| Formula | Case | Method | Remark | Energy of the effective phonon mode at charge +2, 1D configuration coordinate for the +2/+1 transition [meV] | Energy released on relaxing charge state +1 from the equilibrium geometry of charge state +2 to its own [eV] | HR factor, q = +1, starting at the q = +2 geometry | Energy of the effective phonon mode at charge +1, 1D configuration coordinate for the +2/+1 transition [meV] | Luminescence band width at 0 K for capture of an electron by the defect with charge +2 [eV] |
|---|---|---|---|---|---|---|---|---|
| monoclinic HfO₂ | Br-on-O substitution (Br_O), O site, CN = 3 (Hf), d_avg = 2.08 Å, M = 1 μB (q = +2), 0 μB (q = +1) | DFT-r2SCAN | it has rearranged away from the named sites; one charge is never the lowest (negative U); such values missed their lab check | 19 | 1.18 | 43 | 23 | 0.52 |